the aqueous oxidation of the In-As bond of In(OH)2(H2O)-AsH2 (a cluster model of InAs) by Cl2, 3 further explicit waters, etchant at 1 mol/L, multistep oxidation by ωB97M-V/SMD//B3LYP-D4 (remark: this method missed its lab check; the change with temperature is unreliable; another path, with a much lower barrier, may be taken instead; rough, as its top isn't a saddle; the metal has fewer neighbors than in many solids, so may react far more easily than its film; the metal may hold too few waters; ωB97M-V's barriers on metals are below measured ones) -> activation free energy at 80 °C (largest rise from the reactants or any earlier minimum) 15.7 kJ mol⁻¹, log10 of the per-bond transition state theory rate in s⁻¹ at 80 °C in 1 M etchant 10.5
the aqueous cleavage of the Si-O bond of Si(OSiH3)F2-OSiH3 (a cluster model of SiO2) by OH⁻, 2 further explicit waters, etchant at 1 mol/L, associative path by ωB97M-V/SMD//B3LYP-D4 (remark: this method missed its lab check; the change with temperature is unreliable) -> activation free energy at 80 °C (largest rise from the reactants or any earlier minimum) 61.0 kJ mol⁻¹, log10 of the per-bond transition state theory rate in s⁻¹ at 80 °C in 1 M etchant 3.8